Calculations on a (110)-oriented surface of BaBiBO4 (barium bismuth oxyborate) [C2/m] (9.5 Å thick layer) with HSE03 yield an electron affinity of 2.37 eV.